According to DD-r²SCANH, a W_{V} center in BiVO4 [No. 52] (1/8 substitution) has a calculated largest gap near E_F of 1.891 eV, a calculated HOMO-LUMO gap of 0.893 eV, a total magnetization of the cell of 1 μ_B and a largest atomic spin magnetic moment of 0.462 μ_B.

According to DFT (PBEsol), a neutral Pt vacancy (site 2 of 2) in WPt3 [Pmmn] (32-atom cell, W-rich) has an energy of formation of 1.64 eV.